Within SevenNet-0 (machine-learned potential), HgZn₃Se₄ [Fmm2] (chemically ordered, Amm2) is found to have a V/N of 25.4 Å^3/atom.